First-principles data

We ran MACE-MPA-0 (machine-learned potential) on HfTiN2 (Pmmn) and found that its lowest zone-centre optic mode frequency (negative when imaginary) is 131.7 cm-1.
We ran Stillinger-Weber (force field) on Zn2Cd4S5Te (P3m1) and found that its lowest zone-centre optic mode frequency (negative when imaginary) is 40.67 cm-1.
When BaHF (F-43m) is calculated with DFT (PBE) (remark: doubtful), the lowest zone-centre optic mode frequency (negative when imaginary) is 177.2 cm-1.
When CrF2 (P21/c) is calculated with r2SCAN+rVV10, the lowest zone-centre optic mode frequency (negative when imaginary) is 46.06 cm-1.
When a 2D slab of AlLiCl4 (using the LiGaCl4 cell parameters) is calculated with DFT (PBE), the lowest zone-centre optic mode frequency (negative when imaginary) is 101.1 cm-1.
When CaMgHfGe2 (Cmmm) is calculated with MACE-MPA-0 (machine-learned potential), the lowest zone-centre optic mode frequency (negative when imaginary) is 61.13 cm-1.
We ran DFT (LDA) on a sheet of ZrS2 (+1.5% uniaxial strain along a shortest lattice vector) and found that its lowest zone-centre optic mode frequency (negative when imaginary) is 162.2 cm-1.
We ran PET-OMat-S (machine-learned potential) on NbWHf2O8 (Cmmm) and found that its lowest zone-centre optic mode frequency (negative when imaginary) is 81.88 cm-1.
We ran PET-OMAD-S+D3(BJ) (machine-learned potential) on NbAs (I41md) (on the lattice of NbP) and found that its lowest zone-centre optic mode frequency (negative when imaginary) is 167.8 cm-1.
We ran DFT (PBE) on a 2D slab of HfS2 and found that its lowest zone-centre optic mode frequency (negative when imaginary) is 142.1 cm-1.
We ran MACE-MPA-0 (machine-learned potential) on In4PAs3 (I-42m) and found that its lowest zone-centre optic mode frequency (negative when imaginary) is 60.07 cm-1.
We ran PBE+D3(BJ) on TiWO4 (P-6m2) (using the WMoO4 cell parameters) and found that its lowest zone-centre optic mode frequency (negative when imaginary) is -213.9 cm-1.
We ran DFT (PBEsol) on Sn2Au2CoIn (Immm) and found that its lowest zone-centre optic mode frequency (negative when imaginary) is 45.64 cm-1.
We ran MACE-MPA-0 (machine-learned potential) on orthorhombic BaI2 (Pnma) ((001) plane strained biaxially by +4.5%, remaining dimensions unchanged) and found that its lowest zone-centre optic mode frequency (negative when imaginary) is 15.89 cm-1.
When TaAlSn2O6 (P4/mmm) is calculated with DFT (PBEsol), the lowest zone-centre optic mode frequency (negative when imaginary) is -100.6 cm-1.
When BiAsSe2Te (R3m) (using the BiSbSe2Te cell parameters) is calculated with PET-OMAD-S+D3(BJ) (machine-learned potential), the lowest zone-centre optic mode frequency (negative when imaginary) is 57.24 cm-1.